uncovered TiN(100) surface, reaction W(CO)6 → W(CO)5* + CO* (dissociative adsorption), 1.16 nm² cell by r²SCAN+rVV10 (remark: its electronic state is in doubt; the saddle covers only a later part of the step; the saddle may be that of another motion) => qB(reacting Ti, TS) 1.85 e, qB(reacting W, TS) 1.45 e, qB(reacting C, TS) 1.23 e
the reaction Ta(N(CH3)2)5(g) + 31/9 [Al(CH3)2Cl]2(g) + 2 H2(g) → Al3Ta(s) + 4/9 Al(CH3)3(g) + 31/9 Al(CH3)Cl2(g) + 5 CH3NCH2(g) + 9 CH4(g) by rev-vdW-DF2 (remark: this method missed its lab check, putting depositions too far uphill) => reaction energy from total electronic energies 4.79 eV, ΔG_rxn (200 °C, each gas at 1 bar) -3.33 eV, ΔG_rxn (300 °C, each gas at 1 bar) -4.94 eV, ΔG_rxn (400 °C, each gas at 1 bar) -6.51 eV
Ge–Ge bond scission by OH⁻ in water for the germanium model cluster GeH₂(GeH₃)–GeH₃, 4 further explicit waters, etchant at 1 mol/L, direct path with no adduct by ωB97M-V/C-PCM//B3LYP-D4 (remark: this method missed its lab check; the change with temperature is unreliable; ωB97M-V's barriers for Ge and SiGe are far above those from measured etch rates) => common logarithm of the transition-state theory (TST) rate per bond per second in 1 molar etchant at 80 °C -3.7
bond-breaking step HCHO* → CH₂* + O* on chlorine-precovered rhodium (111), 6.0 Cl nm⁻², 1.01 nm² cell by harmonic transition-state theory on rev-vdW-DF2 (remark: this method missed its lab check on clean surfaces' barriers) => 200 °C forward rate constant, log10(k/s⁻¹) -1.2, 300 °C forward rate constant, log10(k/s⁻¹) 1.1, 400 °C forward rate constant, log10(k/s⁻¹) 2.7, 300 °C reverse rate constant per site at unit coverages, log10(k/s⁻¹) 3.3, base-10 logarithm of the reaction probability per incident gas molecule at 300 °C, if not blocked by the layer -10.0
alpha-quartz GeO2 (P3121), Hf on Ge's site, charge +1, spin 1/2, about C1 symmetry, nucleus: Hf with 4 O at 1.90 to 2.11 Å, part of the defect, 2.11 Å from the atom with the most spin by r²SCAN on HSE06 geometries (remark: the isotropic part lacks core polarization) => A_iso(¹⁷⁷Hf) -27.9 MHz, dipolar ¹⁷⁷Hf hyperfine coupling constant T (A∥ = a_iso + 2T) -0.60 MHz
INT3 of HF₂⁻ attack on the Si-Ge bond of the SiF₃-Ge(GeH₃)₃ cluster model of SiGe in aqueous solution, 3 further explicit waters, etchant at 1 mol/L, associative path; at this point: with the bond broken and a new group on the center by ωB97M-V/SMD//B3LYP-D4 => q_IAO(central Si) 2.10 e, IAO charge on the leaving Ge -0.41 e
a-InGaZnO (In:Ga:Zn = 1:3:2), O atom (neighbours Ga at 1.85 Å (which has 4 O), Zn at 1.90 Å (4 O), Zn at 1.91 Å (4 O)), defect-free, quenched sample 6 by DFT-r2SCAN (remark: not checked against measurements; a learned potential made the glass) => initial-state O 1s core-level shift (CLS) from the mean O binding energy in the defect-free film 0.29 eV
the aqueous cleavage of the Si-O bond of Si(OSiH3)2(CH3)-OSiH3 (a cluster model of a low-k organosilicate) by water (helped by F⁻), 3 further explicit waters, etchant at 1 mol/L, associative path by r²SCAN-D4/SMD//B3LYP-D4 (remark: this method missed its lab check) => free energy of intermediate 1 (adduct) at 25 °C with respect to the separated reactants 60.0 kJ mol⁻¹, free energy of the second transition state (2 hydrogen transfers) with respect to the isolated reactants at 25 °C 80.7 kJ mol⁻¹, second-intermediate free energy referenced to the free reactants (adduct, 25 °C) 73.7 kJ mol⁻¹, relative Gibbs energy of TS3 (Si-O scission and H transfer, 25 °C, separated reactants = 0) 75.5 kJ mol⁻¹
alpha-GaN, point defect Cr_{Ga}, charge -1, spin 2, about C3v symmetry, nucleus: N with 4 Ga at 1.93 to 1.96 Å, 4.95 Å from the atom with the most spin, mean of 6 alike by DFT-HSE06 => a_iso(¹⁴N) 0.97 MHz, axial part b of the ¹⁴N hyperfine interaction (A∥ = a_iso + 2b) 0.09 MHz, ¹⁴N quadrupole coupling constant e²qQ/h -0.30 MHz, nuclear quadrupole coupling asymmetry η 0.18, net unpaired spin inside the atomic Voronoi polyhedron 0.005 electrons, s-projected spin magnetization within the atom's PAW sphere 0.001 electrons
AlH3(N(CH3)3) adsorbed on Al-terminated RuAl(100) precovered with 2.5 (EtCp) per nm², 1.61 nm² cell by rev-vdW-DF2 (remark: this method missed its lab check on clean surfaces; the layer rearranges into a higher form than its reference, and a lower one may exist; the search may have missed a lower arrangement of the layer) => adsorbate binding energy (negative = attractive) -1.45 eV
TiSi (Pnma), freestanding 1.95-nm-thick (100)-oriented thin film, 24 atomic layers, both faces Ti-terminated and cut 0.86 Å above the next Si layer by RPBE on rescaled r²SCAN geometries (remark: this method missed its lab check on elements' work functions) => Φ 2.81 eV
TiSi₂ (Fddd), freestanding 1.24-nm-thick (010)-oriented thin film, with a the shortest axis and c the longest, 18 atomic layers, both faces Si-terminated and cut 0.72 Å above the next Ti layer, with 4.9 N atoms/nm² adsorbed in an ordered layer on the top face by RPBE on rescaled r²SCAN geometries (remark: not checked against measurements; partly reconstructed from the ideal cut) => nitrogen adsorption energy ΔE_ads per adatom (referenced to ½ N₂, negative if favorable, without zero-point correction) -0.24 eV
sapphire (Al₂O₃), (Hᵢ–Ca_{Al}) defect complex, charge +1, spin 1/2, about C1 symmetry, nucleus: Al with 6 O at 1.85 to 1.98 Å, 1.87 Å from the atom with the most spin by PBEsol on HSE06 geometries (remark: the isotropic part lacks core polarization) => a_iso(²⁷Al) -10.5 MHz, axial part b of the aluminum-27 hyperfine interaction (A∥ = A_iso + 2b) 0.65 MHz
hexagonal La₂O₃ (P3̄m1), point defect Co_{La}, charge 0, spin 2, about Cs symmetry, nucleus: La with 7 O at 2.36 to 2.73 Å, 3.9 Å from the atom with the most spin, mean of 2 alike by DFT-HSE06 => net unpaired spin inside the atomic Voronoi polyhedron 0.004 electrons, p contribution to the site's PAW-sphere spin magnetisation 0.001 electrons, integrated d spin density inside the atomic PAW sphere 0.001 electrons, Nf↑ − Nf↓ in the atom's PAW sphere 0.001 electrons
amorphous Ru24W36N40, melt-quenched by r²SCAN on PBEsol geometries (remark: a learned potential made the glass) => Ru share of the Fermi-level PDOS (approx.) 46 %, W share of the Fermi-level PDOS (approx.) 46 %, N share of the Fermi-level PDOS (approx.) 8 %
interstitial-type H defect near the boundary of non-crystalline La₂O₃ on non-crystalline SiO₂, 1.6 Å into the amorphous La2O3 from interface 2, bonded to 1 La + 1 O at charge +1, bonded to 4 La at charge -1 by DFT-HSE06 (remark: one site in one model) => integrated spin density in charge state +1 0.00 μB, closest-neighbor bond length of the H atom, to O, charge state +1 0.968 angstrom, partial charge of the hydrogen atom from intrinsic atomic orbitals, charge state +1 0.36 e